Computed values

* SrMgHfTiO6 (Pmmm, No. 47): LAK (remark: doubtful: it includes the strain energy of another functional's geometry) energy of formation -3.2 eV per atom
* In5GaAl4Sb10 (Pm, No. 6): PET-OMAD-S (machine-learned potential) energy of formation -0.1 eV per atom
* WMo2Si6 (C222, No. 21): PBE energy of formation -0.4 eV per atom
* Pb2Ge2Se2STe3 (Cm, No. 8): PET-MAD-S 1.6 (machine-learned potential) (remark: doubtful: it relaxed to a cell whose proportions differ from the given one's by over 8%) energy of formation -0.2 eV per atom
* GaAl2Sb3 (Imm2, No. 44): PBEsol energy of formation -0.1 eV per atom
* GaAl2B2N5 (Cm, No. 8): PW91 (remark: doubtful: it includes the strain energy of another functional's geometry) energy of formation -1.1 eV per atom
* Ti4CN (C2/m): LDA (remark: doubtful: it includes the strain energy of another functional's geometry) energy of formation -1.2 eV per atom
* HfTi2SnO8 (Imm2, No. 44): rSCAN (remark: doubtful: it includes the strain energy of another functional's geometry) energy of formation -3.0 eV per atom
* ScVTa2O8 (Imm2, No. 44): SCAN (remark: doubtful: it includes the strain energy of another functional's geometry) energy of formation -3.2 eV per atom
* ZrSn2PtSe8 (P2/m, No. 10): LAK (remark: doubtful: it includes the strain energy of another functional's geometry) energy of formation -0.6 eV per atom
* Cs2PbSnI6 (Pmc2_1, No. 26): SevenNet-0 (machine-learned potential) energy of formation -1.2 eV per atom
* Ga6Al2In4As3Sb9 (Cm, No. 8): PET-OMat-S (machine-learned potential) energy of formation -0.2 eV per atom
* Zn4S3Se (Amm2, No. 38): PBEsol (remark: doubtful: it includes the strain energy of another functional's geometry) energy of formation -0.7 eV per atom
* In4GaAlP6 (Pm, No. 6): PET-OMat-S (machine-learned potential) energy of formation -0.3 eV per atom
* TiGaSb (Fdd2): PET-OMat-S (machine-learned potential) energy of formation -0.3 eV per atom
* Fe2SeTe (P-6m2, No. 187): PET-OMat-S (machine-learned potential) energy of formation 0.1 eV per atom